Calculated properties

## CaNi8 (I4/mmm)
vdW-DF2 results
DOS near E_F (about ±0.4 eV): 1.603 states/eV per atom
spin polarisation near the Fermi level: -44.79 %
maximum local spin moment: 0.466 μ_B

## RuTa15 (Pm-3m), neutral Ta vacancy (V_Ta) (site 2 of 4), ruthenium-rich, 32 atoms/cell
TM results
remark: doubtful: it includes the strain energy of another functional's geometry
E_form: 2.66 eV

## W7Mo (R-3m), Ta substituting for Mo, 1 in 4
LAK results
DOS near E_F (about ±0.4 eV): 0.388 states/eV per atom

## Ge6MoV2 (C222), (0 0 1) surface plane, 6.6-Å-thick slab
r²SCAN results
total magnetic moment per atom: 0.47 μB/atom